Relaxed structures from a DFT study of Fe on In's site at the In core of the 30° Shockley partial in InP (F-43m)

They can include metastable forms and reference structures, such as a clean host or a free molecule. Learned potentials proposed many of the starting structures, and made any amorphous part.

The defect in the dipole's cell (FeIn287P288, charge -1, net moment 4 μB), relaxed in r2SCAN:
576
Lattice="22.3452 -20.4671 0.9988 21.172 20.4671 -0.9253 0 0 16.707" pbc="T T T"
P 13.005 9.794 -0.404
In 27.552 7.215 -0.251
P 27.512 9.774 -0.254
In 15.432 10.644 -0.277
In 29.909 10.636 -0.34
P 15.46 13.205 -0.257
P 17.895 6.39 -0.225
P 25.142 6.372 -0.191
In 20.315 7.228 -0.189
P 20.284 9.783 -0.206
In 22.698 10.628 -0.201
P 22.698 13.185 -0.163
In 25.104 14.034 -0.198
In 17.885 14.051 -0.176
In 25.222 3.815 -0.128
P 17.958 16.608 -0.088
P 25.13 16.591 -0.115
In 20.38 17.474 -0.061
In 15.861 0.443 0.036
In 22.946 0.413 0.03
P 13.523 -0.48 0.141
In 28.002 -2.974 0.236
In 13.549 -3.037 0.294
P 30.529 -7.223 0.393
P 32.971 -3.733 0.369
In 11.176 -6.572 0.485
In 32.948 -6.307 0.484
P 11.227 -4.054 0.495
P 8.737 -7.286 0.621
In 6.346 -3.007 0.739
In 35.409 -2.917 0.842
P 6.394 -0.443 0.873
In 4.06 0.47 0.992
P 42.947 -0.434 1.091
In 40.541 0.425 1.143
P 4.407 3.005 1.245
P 35.609 -0.387 1.26
In 6.858 3.836 1.305
P 6.921 6.392 1.421
In 35.914 3.871 1.51
P 9.977 -0.639 1.633
P 35.963 6.428 1.554
In 9.359 7.212 1.618
P 11.893 2.923 1.719
P 33.507 3.124 1.679
In 31.152 7.267 1.696
P 31.131 9.82 1.729
In 11.794 10.682 1.666
In 14.303 3.829 1.846
P 14.244 6.386 1.766
P 28.763 6.379 1.83
P 16.651 9.792 1.822
In 26.313 10.623 1.841
In 28.841 3.814 1.885
P 21.525 6.376 1.907
In 16.669 7.234 1.852
In 23.939 7.221 1.898
P 23.903 9.779 1.885
In 19.072 10.637 1.88
P 19.089 13.195 1.916
P 26.304 13.181 1.876
In 21.503 14.048 1.934
P 31.252 -0.453 1.994
P 19.184 2.976 1.957
P 26.433 2.969 1.963
In 21.6 3.821 1.975
P 21.563 16.606 2.024
In 23.973 17.47 1.998
P 24.181 -0.44 2.117
In 12.246 0.411 2.144
In 19.351 0.426 2.138
In 26.588 0.414 2.082
In 21.924 -16.621 2.244
P 16.948 -0.427 2.187
P 19.518 -17.483 2.287
P 22 -14.062 2.333
In 24.415 -13.211 2.34
In 21.995 -6.392 2.34
P 21.93 -3.837 2.265
In 17.103 -2.982 2.3
In 24.346 -2.991 2.273
In 33.502 0.658 2.333
In 17.191 -13.201 2.394
P 24.443 -10.651 2.372
P 17.199 -10.643 2.425
In 19.605 -9.797 2.375
In 26.864 -9.804 2.417
P 19.583 -7.239 2.358
P 26.856 -7.246 2.386
In 14.751 -6.409 2.447
P 14.709 -3.85 2.409
P 29.234 -3.836 2.36
In 31.657 -2.943 2.4
In 29.279 -6.39 2.462
In 9.963 -3.105 2.478
P 31.726 -10.681 2.562
In 12.374 -9.83 2.565
P 12.356 -7.275 2.609
P 34.161 -7.213 2.601
In 7.533 -6.44 2.718
In 36.596 -6.39 2.824
P 7.559 -3.886 2.777
In 7.825 0.431 2.803
P 36.655 -3.834 2.912
In 39.1 -3.004 3.012
P 2.97 -0.437 3.097
P 39.368 -0.457 3.226
In 0.577 0.436 3.151
In 36.974 0.374 3.328
P 8.135 2.931 3.377
P 37.093 2.958 3.567
In 10.592 3.729 3.746
P 10.584 6.312 3.729
In 34.773 7.258 3.662
In 32.384 3.977 3.807
P 32.344 6.509 3.797
In 13 7.219 3.836
P 13.004 9.792 3.774
In 29.929 10.646 3.831
In 27.563 7.228 3.92
P 27.525 9.788 3.92
In 15.43 10.644 3.902
P 15.452 13.204 3.927
P 15.526 2.971 3.972
P 30.037 2.964 3.971
In 17.954 3.819 4.03
In 25.228 3.818 4.045
P 17.887 6.377 3.953
P 25.154 6.377 3.983
In 20.308 7.224 3.989
P 20.285 9.782 3.97
In 22.7 10.634 3.975
P 22.713 13.194 4.011
In 17.877 14.047 4.008
In 25.122 14.051 3.978
In 30.131 0.384 4.132
P 22.82 2.97 4.069
P 17.942 16.603 4.108
P 25.189 16.615 4.058
In 20.36 17.467 4.122
P 27.736 -0.45 4.213
P 20.588 -0.436 4.212
In 15.663 0.426 4.238
In 22.986 0.418 4.199
P 23.125 -17.473 4.331
In 25.545 -16.611 4.338
In 20.723 -2.989 4.349
In 18.309 -16.632 4.389
P 25.626 -14.054 4.433
In 20.79 -13.211 4.428
P 23.207 -7.242 4.437
In 18.377 -6.396 4.45
P 18.319 -3.84 4.381
P 25.566 -3.845 4.382
In 27.99 -2.992 4.425
P 13.222 -0.436 4.37
P 18.385 -14.067 4.471
In 28.05 -13.206 4.501
P 20.811 -10.65 4.462
P 28.09 -10.644 4.518
In 15.999 -9.805 4.526
In 23.224 -9.8 4.457
P 15.974 -7.25 4.519
In 25.628 -6.399 4.464
In 13.476 -2.989 4.476
P 13.601 -10.662 4.621
In 30.518 -9.79 4.631
P 30.533 -7.219 4.57
P 32.99 -3.726 4.55
In 11.114 -6.366 4.671
In 32.954 -6.305 4.663
P 11.058 -3.771 4.688
P 8.733 -7.264 4.796
In 6.432 -2.999 4.906
In 35.459 -2.963 5.017
P 6.737 -0.439 4.996
In 4.29 0.429 5.133
In 33.601 0.651 5.134
P 42.882 -0.441 5.285
In 40.489 0.43 5.362
P 4.443 2.984 5.409
P 35.854 -0.469 5.471
In 6.881 3.819 5.462
P 6.932 6.381 5.584
In 35.951 3.884 5.681
P 35.975 6.438 5.741
In 9.363 7.211 5.786
In 11.793 10.683 5.842
P 11.841 2.888 5.926
P 33.563 3.102 5.871
P 14.229 6.362 5.947
In 31.147 7.281 5.911
P 31.129 9.83 5.915
In 14.273 3.798 6.034
In 28.828 3.822 6.044
P 28.759 6.385 6.005
In 16.657 7.22 6.028
P 16.647 9.781 5.998
In 26.311 10.618 6.016
P 19.191 2.976 6.13
P 26.425 2.968 6.14
In 21.606 3.82 6.148
P 21.527 6.376 6.081
In 23.941 7.219 6.069
P 23.902 9.776 6.06
In 19.069 10.629 6.056
P 19.092 13.188 6.09
P 26.297 13.174 6.057
In 21.506 14.046 6.105
P 31.481 -0.375 6.208
P 21.572 16.604 6.19
In 23.98 17.478 6.156
P 16.971 -0.436 6.284
P 24.161 -0.443 6.313
In 19.368 0.426 6.273
In 26.56 0.413 6.299
In 21.915 -16.616 6.426
P 19.508 -17.478 6.471
P 21.998 -14.057 6.511
In 24.41 -13.198 6.519
P 24.445 -10.64 6.548
P 19.581 -7.237 6.543
In 21.993 -6.393 6.522
P 14.71 -3.859 6.535
P 21.928 -3.837 6.452
P 29.265 -3.811 6.536
In 17.103 -2.989 6.456
In 24.343 -2.993 6.457
In 17.202 -13.195 6.574
P 17.201 -10.638 6.611
In 19.608 -9.794 6.557
In 26.868 -9.793 6.598
P 26.867 -7.233 6.563
In 14.757 -6.415 6.606
In 29.293 -6.371 6.64
In 31.692 -2.899 6.585
In 12.103 0.403 6.565
P 31.728 -10.682 6.737
In 12.374 -9.833 6.703
P 12.359 -7.281 6.698
P 34.158 -7.212 6.782
In 7.527 -6.455 6.905
In 9.926 -3.104 6.917
In 36.593 -6.393 7.017
P 7.527 -3.906 6.997
P 36.644 -3.84 7.126
In 39.08 -2.988 7.202
P 3.006 -0.426 7.187
In 7.681 0.448 7.23
In 0.607 0.437 7.273
P 39.314 -0.438 7.451
In 36.912 0.446 7.614
P 8.09 2.967 7.579
P 9.932 -0.629 7.742
P 37.094 3.007 7.769
In 34.759 7.271 7.844
In 10.56 3.748 7.942
P 10.574 6.326 7.908
In 32.394 3.867 8.001
P 32.358 6.434 7.97
In 12.996 7.223 8.012
P 13.004 9.794 7.95
In 29.91 10.635 8.013
P 15.555 2.977 8.144
P 30.01 2.996 8.143
P 17.894 6.39 8.128
In 27.552 7.215 8.101
P 20.283 9.783 8.147
P 27.512 9.774 8.097
In 15.433 10.638 8.08
P 15.463 13.197 8.106
P 22.812 2.967 8.249
In 17.97 3.838 8.2
In 25.222 3.814 8.224
P 25.143 6.372 8.161
In 20.315 7.228 8.164
In 22.698 10.628 8.152
P 22.697 13.186 8.19
In 17.886 14.047 8.181
In 25.104 14.035 8.155
P 25.129 16.591 8.238
In 30.238 0.451 8.282
P 17.961 16.603 8.273
In 20.383 17.471 8.296
P 20.542 -0.431 8.398
P 27.821 -0.427 8.367
In 15.861 0.443 8.389
In 22.952 0.413 8.388
P 23.137 -17.473 8.498
In 25.557 -16.613 8.497
In 20.705 -2.984 8.526
P 13.523 -0.48 8.494
In 18.319 -16.623 8.581
P 25.631 -14.055 8.599
In 20.795 -13.206 8.609
P 20.818 -10.646 8.64
In 23.23 -9.796 8.636
P 23.217 -7.238 8.613
In 18.363 -6.391 8.629
In 25.636 -6.389 8.64
P 18.296 -3.832 8.561
P 25.584 -3.833 8.556
In 13.549 -3.037 8.648
In 28.008 -2.972 8.598
P 18.391 -14.06 8.653
In 28.058 -13.218 8.668
P 28.092 -10.653 8.692
In 15.983 -9.799 8.705
P 15.955 -7.24 8.701
P 30.531 -7.222 8.748
P 32.981 -3.727 8.736
P 13.574 -10.635 8.8
In 30.518 -9.793 8.806
In 11.176 -6.572 8.838
In 32.949 -6.301 8.843
P 11.226 -4.054 8.848
P 8.737 -7.287 8.974
In 6.346 -3.007 9.092
In 35.429 -2.888 9.203
P 6.394 -0.442 9.226
In 4.059 0.47 9.346
P 42.965 -0.439 9.45
In 40.566 0.422 9.514
P 35.586 -0.368 9.621
P 4.407 3.005 9.598
In 6.857 3.836 9.659
P 6.921 6.392 9.775
In 35.899 3.87 9.885
P 35.966 6.429 9.913
P 9.976 -0.639 9.985
In 9.358 7.212 9.971
In 11.793 10.683 10.02
P 11.892 2.923 10.072
P 33.527 3.05 10.083
P 14.244 6.385 10.119
In 31.152 7.272 10.06
P 31.13 9.824 10.085
In 14.303 3.829 10.199
In 28.829 3.822 10.247
P 28.761 6.386 10.183
In 16.669 7.233 10.207
In 23.939 7.221 10.25
P 16.652 9.79 10.179
P 23.903 9.779 10.237
In 19.073 10.636 10.235
In 26.312 10.624 10.193
P 26.304 13.182 10.229
P 19.184 2.976 10.31
P 26.427 2.967 10.316
In 21.6 3.821 10.326
P 21.524 6.377 10.26
P 19.09 13.193 10.272
In 21.504 14.046 10.289
P 31.336 -0.415 10.409
In 26.606 0.413 10.447
P 21.565 16.604 10.38
In 23.974 17.469 10.353
P 16.948 -0.427 10.54
P 24.194 -0.437 10.472
In 12.245 0.411 10.497
In 19.35 0.427 10.49
P 19.529 -17.484 10.648
In 21.931 -16.62 10.601
P 21.933 -3.835 10.618
In 24.349 -2.989 10.628
P 22.004 -14.061 10.688
In 24.418 -13.209 10.694
P 24.444 -10.65 10.726
In 19.607 -9.795 10.729
P 19.584 -7.237 10.712
P 26.857 -7.244 10.74
In 21.997 -6.39 10.694
P 29.242 -3.83 10.715
In 17.103 -2.981 10.654
In 17.192 -13.2 10.751
P 17.2 -10.641 10.78
In 26.865 -9.802 10.771
In 14.751 -6.408 10.802
In 29.28 -6.383 10.816
P 14.708 -3.849 10.763
In 9.963 -3.105 10.831
In 31.662 -2.917 10.765
P 31.726 -10.681 10.917
In 12.374 -9.827 10.921
P 12.356 -7.273 10.963
P 34.159 -7.213 10.958
In 7.533 -6.439 11.07
P 7.559 -3.886 11.129
In 33.595 0.631 11.088
In 36.592 -6.386 11.181
In 7.825 0.43 11.157
P 36.652 -3.832 11.273
In 39.096 -3.006 11.368
P 2.974 -0.438 11.454
In 0.583 0.436 11.513
P 39.375 -0.461 11.585
In 36.98 0.379 11.664
P 8.135 2.931 11.731
P 37.104 2.96 11.926
In 34.767 7.257 12.018
In 10.592 3.729 12.099
P 10.584 6.312 12.082
P 13.004 9.791 12.128
In 32.384 3.963 12.169
P 32.342 6.5 12.154
In 13.001 7.219 12.189
In 29.927 10.651 12.185
P 15.526 2.972 12.325
P 30.022 2.979 12.324
P 17.887 6.376 12.307
P 25.151 6.378 12.335
In 20.309 7.223 12.343
In 27.559 7.232 12.274
P 20.286 9.781 12.324
P 27.523 9.791 12.273
In 15.429 10.646 12.257
In 22.701 10.633 12.329
P 15.451 13.207 12.282
In 25.123 14.05 12.332
P 22.817 2.97 12.422
In 17.955 3.819 12.383
In 25.224 3.819 12.398
P 22.714 13.193 12.366
In 17.877 14.047 12.362
P 25.19 16.613 12.413
In 22.983 0.418 12.547
In 30.18 0.406 12.522
P 17.941 16.602 12.463
In 20.359 17.466 12.477
P 20.586 -0.437 12.564
P 27.77 -0.436 12.575
In 15.662 0.426 12.591
P 23.129 -17.473 12.688
In 18.31 -16.629 12.746
In 25.547 -16.611 12.694
P 18.319 -3.841 12.735
P 25.572 -3.839 12.735
In 20.722 -2.989 12.702
P 13.222 -0.436 12.723
P 18.387 -14.065 12.826
P 25.627 -14.054 12.788
In 20.791 -13.209 12.783
P 20.812 -10.648 12.816
In 23.226 -9.797 12.811
P 23.21 -7.24 12.79
In 18.377 -6.397 12.803
In 25.631 -6.394 12.817
In 13.476 -2.988 12.83
In 27.996 -2.979 12.777
In 28.05 -13.206 12.855
P 28.089 -10.645 12.871
In 15.997 -9.806 12.88
P 15.974 -7.251 12.873
P 30.53 -7.221 12.923
P 32.979 -3.731 12.904
P 13.599 -10.662 12.976
In 30.516 -9.79 12.985
In 11.114 -6.364 13.025
In 32.947 -6.302 13.018
P 11.058 -3.77 13.042
P 8.732 -7.26 13.149
In 6.433 -3 13.26
In 35.429 -2.918 13.35
P 6.74 -0.439 13.351
In 4.293 0.428 13.489
P 42.879 -0.442 13.642
P 35.703 -0.403 13.743
In 40.485 0.428 13.72
Fe 33.635 0.629 13.83
P 4.445 2.983 13.765
In 6.882 3.819 13.816
P 6.933 6.381 13.938
In 35.884 3.842 14.022
P 35.96 6.408 14.089
In 9.363 7.212 14.14
P 33.531 2.945 14.173
In 11.795 10.684 14.195
P 11.841 2.888 14.28
P 14.229 6.363 14.3
In 31.142 7.288 14.256
P 31.126 9.836 14.267
In 14.274 3.798 14.388
In 28.819 3.828 14.397
P 21.527 6.376 14.435
P 28.755 6.391 14.359
In 16.657 7.221 14.382
In 23.941 7.218 14.424
P 16.648 9.781 14.351
P 23.902 9.776 14.414
In 19.07 10.629 14.41
In 26.311 10.618 14.37
P 19.093 13.187 14.444
P 26.298 13.174 14.412
P 19.191 2.976 14.484
P 26.417 2.97 14.493
In 21.606 3.82 14.502
In 21.506 14.045 14.459
P 21.572 16.604 14.544
In 23.981 17.478 14.51
P 16.97 -0.436 14.637
P 31.589 -0.316 14.556
In 19.367 0.425 14.625
In 26.547 0.413 14.635
P 24.152 -0.445 14.662
P 19.511 -17.48 14.825
In 21.916 -16.616 14.782
P 21.926 -3.84 14.805
In 17.102 -2.989 14.81
In 24.342 -2.994 14.808
P 21.998 -14.057 14.865
In 17.185 -13.21 14.925
In 24.411 -13.197 14.873
P 24.446 -10.639 14.902
In 19.602 -9.8 14.91
P 19.579 -7.242 14.897
P 26.871 -7.229 14.917
In 21.991 -6.396 14.875
P 14.71 -3.859 14.889
P 29.273 -3.798 14.886
In 31.692 -2.846 14.924
In 12.104 0.403 14.919
P 17.196 -10.649 14.964
In 26.869 -9.789 14.951
In 14.757 -6.415 14.959
In 29.296 -6.36 14.99
P 31.729 -10.682 15.09
In 12.373 -9.832 15.056
P 12.359 -7.28 15.052
P 34.159 -7.213 15.132
In 7.527 -6.455 15.259
In 9.927 -3.104 15.271
In 36.587 -6.373 15.362
P 7.528 -3.906 15.351
P 36.63 -3.815 15.458
In 39.072 -2.982 15.549
P 3.005 -0.426 15.542
In 0.606 0.436 15.628
In 7.682 0.448 15.584
P 39.268 -0.43 15.792
In 36.843 0.442 15.879
P 8.091 2.967 15.933
P 9.933 -0.629 16.097
P 37.078 2.996 16.102
In 32.397 3.866 16.245
In 34.755 7.266 16.185
In 10.561 3.748 16.296
P 10.575 6.326 16.262
P 32.353 6.433 16.309
In 12.997 7.223 16.366
In 30.201 0.435 16.544
P 15.556 2.977 16.498
P 30.012 2.992 16.485
P 22.812 2.967 16.604
In 17.97 3.838 16.554
P 27.792 -0.431 16.708
P 20.537 -0.433 16.751
P 23.137 -17.474 16.853
In 18.304 -16.628 16.924
In 25.557 -16.613 16.852
P 18.295 -3.834 16.914
P 25.579 -3.837 16.909
In 20.704 -2.985 16.879
P 18.384 -14.065 17.003
P 25.631 -14.056 16.952
In 20.789 -13.21 16.961
In 28.058 -13.218 17.021
P 28.091 -10.653 17.045
P 20.815 -10.65 16.993
In 23.227 -9.798 16.989
P 23.215 -7.241 16.966
In 18.362 -6.393 16.982
In 25.634 -6.392 16.992
In 15.981 -9.802 17.056
P 15.954 -7.242 17.053
P 13.572 -10.638 17.152
In 30.517 -9.794 17.158
